First-principles data

CsCl-type BeNi
functional: DFT (PBEsol)
lattice constant a: 2.584 Å
density: 6.518 g/cm³
mean distance to the nearest neighbour: 2.238 Å
lab value: a = 2.6 Å (CsCl type), density = 6.252 g/cm³ (X-ray density)

Mg4ZnO5 (I4/m), +2% biaxial strain in the (001) plane
functional: revTPSS
remark: doubtful
hole mass (harmonic mean over directions): 2.381 m_e

orthorhombic MnFePt (Fmm2, no. 42)
functional: MACE-MPA-0 (machine-learned potential)
volume: 13.8 Å³/atom

GeSi2 (P3m1), -0.8% biaxial strain in the (11-20) plane
functional: DFT (PBEsol)
lowest optical phonon at the zone centre (negative if imaginary): 69.89 cm⁻¹

SnSb2Te4, freestanding sheet, strained +2.4% along both in-plane axes
functional: PET-OMAD-S (machine-learned potential)
remark: without LO-TO splitting
highest zone-center phonon frequency: 154 cm-1

orthorhombic ordered Cs0.2Na0.8 (Immm, no. 71)
functional: RPBE
remark: doubtful
density of states at the Fermi level: 0.578 states/eV per atom

trigonal Ge2Al2S5 (P-3m1, no. 164)
functional: r2SCAN+rVV10
remark: doubtful: it includes the strain energy of another functional's geometry
formation energy: -0.75 eV/atom

trigonal ordered Sn0.5Si0.5C (P3m1, no. 156)
functional: DFT (PBEsol)
hole mass (harmonic mean over directions): 0.512 m_e
shear modulus (Hill average): 117.6 GPa
Young's modulus (Hill average): 286.6 GPa
elastic constant C11: 340.4 GPa
elastic constant C12: 93.12 GPa

Co3RuSi8 (Pmmm)
functional: DFT (LDA)
formation energy: -0.51 eV/atom

orthorhombic Sb3N5 (Imm2, no. 44)
functional: PET-OMat-S (machine-learned potential)
remark: doubtful: it relaxed to a cell whose proportions differ from the given one's by over 8%
volume: 14.0 Å³/atom

KAgFeO2 (Cccm)
functional: PBE+U
lattice constant a: 9.768 Å
lattice constant b: 11.39 Å
lattice constant c: 6.134 Å

TeMoO6 (I4/m)
functional: DFT (PBE)
highest zone-centre vibration of the computed cell: 923.0 cm⁻¹